DFT results

* Fe2PdS4 (Cmmm): r2SCAN+rVV10 volume 17.4 Å³ per atom
* orthorhombic Li₃Mg₂Ni₂RuO₈ (Fmm2): r2SCAN+U volume 9.1 Å³ per atom
* Mn2VO6 (P21/c): r2SCAN+U net moment 0.00 μB per atom
* tetragonal VSbO₄Se (P4/nmm): r2SCAN+U+rVV10 density 4.90 g/cm³, energy above competing phases 347 meV/atom, states at Fermi level 0.10 per eV per atom
* Sc2Fe3Si3 (C2/m): r2SCAN volume 14.7 Å³ per atom
* orthorhombic Sr₂Mg₃S₅ (Cmcm): r2SCAN calculated band gap 3.29 eV
* triclinic Mo₂O₃(OH) (P1): r2SCAN+U bulk modulus 160 GPa
* orthorhombic SrCaMoTe₄ (Cmme): r2SCAN net moment 0.00 μB per atom
* MnBe2 (Fd-3m), (111) surface: r2SCAN surface energy 2.48 J/m²
* monoclinic K₉Co₇O₁₆ (P2): r2SCAN+U lead of parallel spins over the best other order -215 meV per magnetic atom
* monoclinic Na₃AgPd₂Te₄ (Cm): r2SCAN bulk modulus 31 GPa
* monoclinic La₄Ni₅Ru (C2/m): r2SCAN energy of formation -0.28 eV per atom
* LiAl(SeO4)2 (C2/m): r2SCAN bulk modulus 47 GPa
* hexagonal TiNb₃Se₆ (P6₃22): r2SCAN+rVV10 shear modulus 61 GPa, Young's modulus 148 GPa
* tetragonal YScSi (I4/mmm): revTPSS density 3.98 g/cm³, states at Fermi level 1.24 per eV per atom
* triclinic HfTiSe₃ (P-1): r2SCAN+rVV10 calculated band gap 0.00 eV